Simulation summary

Calculations on PtCs2I6 (Fm-3m, cubic) with DFT (PBE) yield a bulk modulus B0 of 14 GPa.